DFT results

At the DFT-PBE level, Ca1 Cr1 N2 in P4/nmm, tetragonal shows a density of 4.00 g/cm3, a decomposition energy ΔE<sub>d</sub> (compound minus competing phases) of 104 meV atom⁻¹, a cohesive energy of 4.92 eV/atom and a density of states at the Fermi energy of 0.24 per eV per atom.